Computed values

yttrium titanium rhodium boride (Y₂TiRh₅B₂) (P4/mbm) was studied in r2SCAN meta-GGA, where its absorption cross section per particle volume (C_abs/V) for a small sphere immersed in water, 400 to 700 nm equals 12 μm²/μm³ and its absorption cross section per particle volume (C_abs/V) for a small sphere immersed in water, 700 to 1350 nm equals 5.9 μm²/μm³.
gadolinium scandium antimonide (GdScSb) (P4/nmm) was studied in r2SCAN+rVV10, where its number of electrons in occupied 5d states per Gd atom equals 2.3, its occupied Gd 5d band center relative to the Fermi level equals -2.15 eV, its number of electrons in occupied 4f states per Gd atom equals 7.0, its occupied Gd 4f band center relative to the Fermi level equals -5.82 eV, its number of electrons in occupied 3d states per Sc atom equals 2.0 and its occupied Sc 3d band center relative to the Fermi level equals -1.29 eV.
Within r2SCAN meta-GGA, Ba4Al3Ge (Pmm2) is found to have a mean Ba Bader volume of 34.1 Å³, a mean Al Bader volume of 38.7 Å³ and a mean Ge Bader volume of 43.1 Å³.
Within r2SCAN meta-GGA, strontium calcium indium nitride (Sr₂Ca₂In₂N) (I4₁/amd) is found to have a shear modulus of 32.1 GPa, a tensile modulus of 76.7 GPa, a Poisson's coefficient ν of 0.20, a D_calc of 4.30 g/cm^3, a bulk modulus under hydrostatic loading of 42.0 GPa and a universal anisotropy factor AU of 0.19.
Within r2SCAN meta-GGA, PuAuAs2 (P4/nmm) is found to have a magnetic moment per atom of 0.0 μB/atom.
Within r2SCAN+rVV10, RbScGeCl₆ (P312) is found to have a ΔE(VB1–VB2) of 1.32 eV.
Rb₃VO₃S (R3c) was studied in HSE06 hybrid DFT, where its calculated minimum direct band gap equals 4.53 eV and its calculated SOC-corrected band gap equals 4.51 eV.
Within r2SCAN+rVV10, IrH₂Br₆ (C2/c) is found to have a magnetic moment per atom of 0.0 μB/atom.
LaMgIr2Ge2 (P-3m1) was studied in r2SCAN meta-GGA, where its incompressibility equals 126 GPa.
hafnium palladium copper phosphide (Hf₄PdCuP₂) (Pm) was studied in r2SCAN meta-GGA, where its real part of the dielectric constant at a wavelength of 633 nm equals 2.6 and its dielectric loss factor ε″ at 633 nm wavelength equals 15.
The 99Ru Mössbauer spectrum of CrRuIr6 (P4/mmm) was studied in r2SCAN meta-GGA, where its isomeric shift of ruthenium referred to Ru metal equals -0.17 mm/s, its Ru quadrupole coupling constant equals 0.13 mm/s, its zz component of the Ru electric-field-gradient tensor in its principal axis system equals 1.70 ×10²¹ V/m² and its η of the EFG at Ru equals 0.00.
Within r2SCAN meta-GGA, bismuth gallium iridium oxide (BiGa₂IrO₈) (Cmmm) is found to have a Néel point of 47 K, a mean-field critical temperature of 80 K, a Weiss temperature of -122 K, a spin-wave bandwidth of 28 meV and a largest spin-wave velocity of 13 km/s.
Within r2SCAN+rVV10, KLi₂SbCl₆ (R-3) is found to have a volume of 27 Å³ per atom.
Within r2SCAN meta-GGA, VWMo2 (P4/mmm) is found to have a number of electrons in occupied 3d states per V atom of 3.8, an occupied V 3d band center relative to the Fermi level of -1.79 eV, a number of electrons in occupied 5d states per W atom of 4.9, an occupied W 5d band center relative to the Fermi level of -2.86 eV, a number of electrons in occupied 4d states per Mo atom of 5.3 and an occupied Mo 4d band center relative to the Fermi level of -2.57 eV.
Within r2SCAN+SOC, P4ON6 (Pnnm) is found to have a valence-band spin-splitting energy of 0.00 meV, a linear spin-splitting coefficient for holes of 0.00 eV Å, a magnitude of the conduction-band spin splitting of 0.00 meV and a coefficient α of the linear-in-k spin splitting in the conduction band of 0.00 eV Å.
DyRh2Ge2 (I4/mmm) was studied in r2SCAN meta-GGA, where its enthalpy of formation equals -1.0 eV/atom.